Compound	Symmetry	System	Theory	Result
IrRh2	P-3m1	-2.4% biaxial strain in the (0001) plane, other dimensions held	optB88-vdW	density of states N(E) averaged over approximately E$_{F}$ ± 0.2 eV 1.148 states/eV per atom
WO2	P42/mnm	on the lattice of HfO2	DFT-r2SCAN	density of states N(E) averaged over approximately E$_{F}$ ± 0.2 eV 0.827 states/eV per atom
LaBi	Fm$\bar{3}$m, No. 225	-	DFT-PBEsol	density of states N(E) averaged over approximately E$_{F}$ ± 0.2 eV 0.155 states/eV per atom; average v$_{F}$ 5.285 10⁵ m/s; polycrystalline shear modulus in the Voigt-Reuss-Hill approximation 28.35 GPa; Hill-averaged Young's modulus 72.18 GPa; elastic stiffness coefficient c$_{11}$ 133.6 GPa; elastic stiffness coefficient c$_{12}$ 12.69 GPa
Cd2OTe	P3m1	at 4 GPa	DFT-PBE	density of states N(E) averaged over approximately E$_{F}$ ± 0.2 eV 0.249 states/eV per atom
PtFeNiAl	F-43m	-	DFT-PBE	density of states N(E) averaged over approximately E$_{F}$ ± 0.2 eV 1.014 states/eV per atom; average v$_{F}$ 2.752 10⁵ m/s; electron spin polarization in an energy window around E$_{F}$ -57.49 %; largest atomic spin magnetic moment 3.000 μB
Ta$_{2}$VC$_{3}$	Immm, No. 71	(100) plane strained biaxially by +1.5%, remaining dimensions unchanged	RPBE	density of states N(E) averaged over approximately E$_{F}$ ± 0.2 eV 0.431 states/eV per atom
beta-LiAl	-	-	WC	density of states N(E) averaged over approximately E$_{F}$ ± 0.2 eV 0.181 states/eV per atom; average v$_{F}$ 5.592 10⁵ m/s
Ni$_{2}$PdIn$_{3}$	Cmmm, No. 65	-	DFT-r2SCAN	density of states N(E) averaged over approximately E$_{F}$ ± 0.2 eV 0.465 states/eV per atom
Bi2RuFeO6	R3	-	RPBE	density of states N(E) averaged over approximately E$_{F}$ ± 0.2 eV 0.752 states/eV per atom; electron spin polarization in an energy window around E$_{F}$ 30.87 %; largest atomic spin magnetic moment 3.735 μB
W$_{2}$MoN$_{3}$	P$\bar{6}$m2, No. 187	-	DFT-r2SCAN	density of states N(E) averaged over approximately E$_{F}$ ± 0.2 eV 0.535 states/eV per atom
W$_{3}$Nb$_{2}$	C2/m, No. 12	-	TPSS	density of states N(E) averaged over approximately E$_{F}$ ± 0.2 eV 0.479 states/eV per atom
Ti3Co3Ge2Si	P-62m	-	DFT-PBEsol	density of states N(E) averaged over approximately E$_{F}$ ± 0.2 eV 0.847 states/eV per atom; electron spin polarization in an energy window around E$_{F}$ 2.72 %; largest atomic spin magnetic moment 0.071 μB